Simulation summary

formula & space group & system & method & remark & formation energy from the elements [eV per atom] \\
\hline
In$_{2}$GaP$_{2}$Sb & I-4m2 & - & PBEsol+D3(BJ) & doubtful: it includes the strain energy of another functional's geometry & -0.07 \\
Hf$_{3}$VSe$_{6}$Te$_{2}$ & Pm & 2D sheet, 1-layer slab & PET-OMat-S (machine-learned potential) & doubtful: it includes the strain energy of another functional's geometry & -1.02 \\
ordered Ga$_{0.625}$Al$_{0.375}$Se$_{0.625}$S$_{0.375}$ & P3m1 & - & r²SCAN+D3(BJ) & - & -0.79 \\
ZrTiN & Pmmn & - & hybrid DFT (HSE06) & - & -1.31 \\
Ni$_{6}$AgBi & P4/mmm & - & r²SCAN+rVV10 & - & 0.24 \\
Ca$_{2}$MgS$_{3}$ & Immm & - & WC & - & -2.07 \\
ordered Sr$_{0.5}$Ca$_{0.5}$ZnSi & P-3m1 & - & DFT (LDA) & doubtful: it includes the strain energy of another functional's geometry & -0.47 \\
SrCaNCl & R3m & - & DFT (PBEsol) & - & -1.58 \\